DFT results

With rev-vdW-DF2, we obtain for Cs adatom on a free-standing 1H-NbS₂ monolayer with a V_S2 column vacancy (top and bottom S of the same column missing) (as adsorbed) a Bader effective charge of Cs, positive for electron loss of 0.87 e, a site-projected moment of Cs (Hirshfeld scheme) of 0.00 μ_B, a net spin moment of 0.0 μ_B, a shortest cesium–sulfur distance of 3.82 Å and a shortest cesium–niobium distance of 4.14 Å. With r²SCAN+rVV10, we obtain for single Cs atom on suspended single-layer 1T-ZrS₂ with one V_S in the top face (as-landed position, atom supplied from below) a Bader effective charge of Cs, positive for electron loss of 0.90 e and a shortest cesium–sulfur distance of 3.40 Å.